Computed values

Sn2TaNbO7 (Cm) was studied in LDA (remark: doubtful: it includes the strain energy of another functional's geometry), where its energy of mixing from Sn2Nb2O7 and Sn2Ta2O7 in the C2/m structure equals 0.954 meV/atom.